## ordered AgZnAl0.5In0.5Se3 (P1)
TASK results
electron band mass: 0.18 m0

## HfZrPtN (P-6m2)
BLYP results
calculated band-gap energy: 0.00 eV

## TiTe2 (P63mc)
v2-sregTM results
density of states within about 0.2 eV of the Fermi energy: 0.472 states/eV per atom

## YGe3 (Cmcm), +2% uniaxial strain along [010], other dimensions held
DFT-r2SCAN results
remark: without LO-TO splitting
highest optical phonon frequency at Γ: 245 1/cm

## MgCdPt2In2 (P-4m2)
DFT (LDA) results
density of states within about 0.2 eV of the Fermi energy: 0.413 states/eV per atom

## Hf6TeSe3 (Amm2)
optB88-vdW results
remark: doubtful: it includes the strain energy of another functional's geometry
mixing enthalpy with respect to I4/mmm Hf3Te2 and I4/mmm Hf3Se2: 4.188 meV/atom

## BaIr2BAs (I4mm)
PET-OMat-S (machine-learned potential) results
bulk modulus K: 81 GPa

## Cu3AgCl4 (I-42m), -0.8% biaxial strain in the (001) plane
DFT-PBEsol results
remark: without LO-TO splitting
highest optical phonon frequency at Γ: 253 1/cm